* YScSi2O7 in C2/m, C2 order with 67% unlike pairs: DFT-PBEsol (remark: doubtful: it includes the strain energy of another functional's geometry) total energy minus that of the C2 configuration in which 100% of pairs are unlike 0.813 meV per atom